r2SCAN on r2SCAN+rVV10 geometries gives a surface Mo atom (bonded to 10 Mo, and to Si of the adsorbate; 0.1 Å above the adsorbate-free surface's top heavy atom) beside reacted SiMe3(NMe2) (split into C4H12NSi (on Mo) and CH3 (on Mo)) on bare Mo(110) (coverage 0.89 per nm²) (remark: other products may be lower) a ground-state QTAIM charge of Mo of 0.12 e and a Mo Bader charge (core-hole state, incl. hole charge) of -0.33 e.
r2SCAN on r2SCAN+rVV10 geometries gives a Mo atom (in ClMoO2; bonded to 2 O and Cl, and to As of the surface) of the adsorbed product of the step MoO2Cl2 → MoO2Cl* + Cl* on clean GaAs(110) (surface coverage 0.74 nm⁻²) (remark: the product may have lower forms; less sure, as electrons probably drifted into a level that the hole pulls down) a Mo Bader charge (core-hole state, incl. hole charge) of 1.67 e and a screening electrons gained by the adsorbate with the core hole (Bader count, which overstates charge transfer) of 0.98.
r2SCAN on r2SCAN+rVV10 geometries gives a Mo atom (bonded to 12 C) of gaseous bis(benzene)molybdenum (Mo(C6H6)2) (molecule in vacuo) a ground-state QTAIM charge of Mo of 0.99 e and a Mo Bader charge (core-hole state, incl. hole charge) of 0.83 e.
r2SCAN gives an Mo atom dissolved interstitially in amorphous AlN (in the +4 charge state, mean over the most stable site of each cell) (remark: a learned potential made the glass) a Bader partial charge of molybdenum of 1.68 e and a total spin moment M_tot of 0.7 Bohr magnetons.
r2SCAN on r2SCAN+rVV10 geometries predicts that a Mo atom (in Cl2MoO; bonded to O and 2 Cl, and to Si of the surface) of reacted MoOCl4 (split into Cl2MoO (on Si) and 2 × Cl (on Si)) on bare Si(100), with buckled dimers (p(2×2)) (coverage 0.85 per nm²) (remark: other products may be lower) has a ground-state QTAIM charge of Mo of 1.22 e.
r2SCAN on r2SCAN+rVV10 geometries gives a Mo atom (bonded to 6 F, and to Ru of the surface) of intact adsorbed MoF6 on clean RuAl(110) (surface coverage 1.00 nm⁻²) (remark: partly dissociated, with a bond stretched by over 18%; at best metastable, as a reacted form is lower) a ground-state QTAIM charge of Mo of 2.16 e, a Mo Bader charge (core-hole state, incl. hole charge) of 1.76 e and a screening electrons gained by the adsorbate with the core hole (Bader count, which overstates charge transfer) of 1.27.
r2SCAN on r2SCAN+rVV10 geometries predicts that a Mo atom (bonded to 2 O and 2 Cl, and to O of the surface) of intact adsorbed MoO2Cl2 on clean anatase TiO₂(101) surface (surface coverage 0.86 nm⁻²) (remark: partly dissociated, with a bond stretched by over 18%; less sure, as electrons probably drifted into a level that the hole pulls down) has a Mo Bader charge (core-hole state, incl. hole charge) of 2.27 e and a screening electrons gained by the adsorbate with the core hole (Bader count, which overstates charge transfer) of 0.44.
r2SCAN predicts that an Mo atom dissolved interstitially in amorphous SiO₂ (in the +3 charge state, mean over the most stable site of each cell) (remark: a learned potential made the glass) has a Bader partial charge of molybdenum of 1.96 e and a total spin moment M_tot of 3 Bohr magnetons.
r2SCAN+rVV10 predicts that single Mo atom on suspended single-layer 1H-MoS₂ with one V_S in the top face (adsorption site on approach from below) has a Bader partial charge of molybdenum of 0.91 e, a Mo magnetic moment (Hirshfeld) of 3.70 Bohr magnetons, a total spin moment M_tot of 4 Bohr magnetons, a closest Mo–S distance of 2.41 Å and a nearest-neighbor Mo-Mo distance of 2.90 Å.
r2SCAN on r2SCAN+rVV10 geometries predicts that a Mo atom (bonded to O and 4 Cl, and to O of the surface) of intact adsorbed MoOCl4 on α-cristobalite SiO2(101) with 4.9 single silanols per nm² (coverage 0.61 per nm²) (remark: less sure, as electrons probably drifted into a level that the hole pulls down) has a Mo Bader charge (core-hole state, incl. hole charge) of 2.05 e and a screening electrons gained by the adsorbate with the core hole (Bader count, which overstates charge transfer) of 0.14.